DFT results

the orthorhombic InHg2CuS4(210) surface (Pmn21) (slab: large) was studied in the study of adsorption in HSE06+D4 (starting from r²SCAN's structures) (remark: at this coverage), where its energy change on hydrogen adsorption using the HSE06 hybrid functional with Grimme's D4 dispersion equals 0.56 eV.
Within the study of adsorption in HSE06+D4 (starting from r²SCAN's structures), the orthorhombic Ni3Ca2Si2(001) surface (Pmma) is found to have an energy change on hydrogen adsorption using the HSE06 hybrid functional with Grimme's D4 dispersion of -0.81 eV, a ΔE_ads(CO) at the HSE06-D4 level of -1.22 eV and a hydrogen adsorption energy minus CO adsorption energy from HSE06 with the D4 dispersion correction of 0.42 eV.
Within the study of adsorption in HSE06+D4 (starting from r²SCAN's structures), the (110) surface of Nb3Te (Pm-3n) is found to have an energy change on hydrogen adsorption using the HSE06 hybrid functional with Grimme's D4 dispersion of -0.92 eV, an energy change on nitrogen adsorption using the HSE06 hybrid functional with Grimme's D4 dispersion of -2.20 eV and an E_ads(H) − E_ads(N) (HSE06+D4) of 1.28 eV.
Within the study of adsorption in HSE06+D4 (starting from r²SCAN's structures), the (10-10) surface of HfReSi (P-62m) is found to have an energy change on hydrogen adsorption using the HSE06 hybrid functional with Grimme's D4 dispersion of -1.364 eV.
Within the study of adsorption in HSE06+D4 (starting from r²SCAN's structures), the tetragonal ZnRh2W(001) surface (P4/mmm) is found to have an energy change on hydrogen adsorption using the HSE06 hybrid functional with Grimme's D4 dispersion of -0.63 eV, a ΔE_ads(CO) at the HSE06-D4 level of -1.83 eV and a hydrogen adsorption energy minus CO adsorption energy from HSE06 with the D4 dispersion correction of 1.21 eV.
The (111) surface of C15 ZrMo2 (Fd-3m) was studied in the study of adsorption in HSE06+D4 (starting from r²SCAN's structures), where its energy change on hydrogen adsorption using the HSE06 hybrid functional with Grimme's D4 dispersion equals -1.04 eV.
the orthorhombic NiZrGe(101) surface (Pnma) was studied in the study of adsorption in HSE06+D4 (starting from r²SCAN's structures), where its energy change on hydrogen adsorption using the HSE06 hybrid functional with Grimme's D4 dispersion equals -1.24 eV, its ΔE_ads(OH) at the HSE06-D4 level equals -2.35 eV and its hydrogen adsorption energy minus OH adsorption energy from HSE06 with the D4 dispersion correction equals 1.10 eV.
Within the study of adsorption in HSE06+D4 (starting from r²SCAN's structures), the orthorhombic MoNb2Hf(112) surface (Immm) is found to have an energy change on hydrogen adsorption using the HSE06 hybrid functional with Grimme's D4 dispersion of -1.23 eV, an energy change on nitrogen adsorption using the HSE06 hybrid functional with Grimme's D4 dispersion of -3.17 eV and an E_ads(H) − E_ads(N) (HSE06+D4) of 1.94 eV.
Within the study of adsorption in HSE06+D4 (starting from r²SCAN's structures), the (001) surface of SrRuB (P4/nmm) is found to have an energy change on hydrogen adsorption using the HSE06 hybrid functional with Grimme's D4 dispersion of -0.52 eV.
the orthorhombic CrWB(210) surface (Pnma) was studied in the study of adsorption in HSE06+D4 (starting from r²SCAN's structures), where its energy change on hydrogen adsorption using the HSE06 hybrid functional with Grimme's D4 dispersion equals -1.22 eV.
The (100) surface of LiHf3N4 (I4/mmm) was studied in the study of adsorption in HSE06+D4 (starting from r²SCAN's structures), where its energy change on hydrogen adsorption using the HSE06 hybrid functional with Grimme's D4 dispersion equals -0.06 eV.
Within the study of adsorption in HSE06+D4 (starting from r²SCAN's structures), the orthorhombic AlZr3N(130) surface (Cmcm) is found to have an energy change on hydrogen adsorption using the HSE06 hybrid functional with Grimme's D4 dispersion of -1.39 eV.
Within the study of adsorption in HSE06+D4 (starting from r²SCAN's structures), the tetragonal Mn5Sr5O13(110) surface (P4/m) is found to have an energy change on hydrogen adsorption using the HSE06 hybrid functional with Grimme's D4 dispersion of -1.17 eV.
the rhombohedral W3Nb4(0001) surface (R-3m) was studied in the study of adsorption in HSE06+D4 (starting from r²SCAN's structures) (remark: on one of two sides that nearly tie), where its energy change on hydrogen adsorption using the HSE06 hybrid functional with Grimme's D4 dispersion equals -0.97 eV, its energy change on nitrogen adsorption using the HSE06 hybrid functional with Grimme's D4 dispersion equals -2.40 eV and its E_ads(H) − E_ads(N) (HSE06+D4) equals 1.43 eV.
the rhombohedral Cu4Li3(11-20) surface (R3) was studied in the study of adsorption in HSE06+D4 (starting from r²SCAN's structures) (remark: on one of two sides that nearly tie), where its energy change on hydrogen adsorption using the HSE06 hybrid functional with Grimme's D4 dispersion equals -0.52 eV, its energy change on sulfur adsorption using the HSE06 hybrid functional with Grimme's D4 dispersion equals -2.63 eV and its E_ads(H) − E_ads(S) (HSE06+D4) equals 2.11 eV.
Within the study of adsorption in HSE06+D4 (starting from r²SCAN's structures), the tetragonal MoB(001) surface is found to have an energy change on hydrogen adsorption using the HSE06 hybrid functional with Grimme's D4 dispersion of -0.411 eV.